Computed values

| Crystal | Symmetry | Method | Result |
|---|---|---|---|
| Zr₃Ru₄Ga | R3̄m | r²SCAN | volume 16 Å^3/atom |
| Cs2RhCl4F2 | C2/m | r2SCAN+rVV10 shifted to the HSE06 gap | RI (589 nm, ⊥ bc plane) 1.53; refractive index along the c axis at 589 nm 1.83; RI at 589 nm (along b) 1.91 |
| Rb₄Fe₂O₅ | C2/c | r2SCAN+U | heat of formation -1.7 eV/atom |
| Ag₂RuO₄ | Pnma | r²SCAN | volume 13 Å^3/atom |
| Na3GaCr2O6 | C2/m | r2SCAN+U | heat of formation -2.2 eV/atom |
| K₂Pb₃Br₈ | C2/m | r2SCAN+rVV10 | theoretical minimum direct band gap 3.50 eV; theoretical Eg^SOC 2.88 eV |
| Ti₄C | R3̄m | r²SCAN | heat of formation -0.4 eV/atom |
| CoNi₆Al | P4/mmm | r²SCAN | small-sphere absorption in water over the 400–700 nm range 14 μm²/μm³; small-sphere absorption in water over the 700–1350 nm range 3.3 μm²/μm³ |